First-principles data

Sc5HfPd6 in Immm by r²SCAN → calculated E_gap 0.0 eV
C32H24N2O2 in C2 by r²SCAN → r2SCAN gap without SOC 2.28 eV
GaNiCoNb in F-43m by r²SCAN → average Bader charge of Nb 1.11 e, average Bader charge of Co -0.48 e, average Bader charge of Ni -0.62 e, average Bader charge of Ga -0.01 e
PbBAsO5 in P31 by r²SCAN shifted to the HSE06 gap → refractive index at 589 nm (E ⊥ c) 1.92, index of refraction for c-polarized light (589 nm) 1.96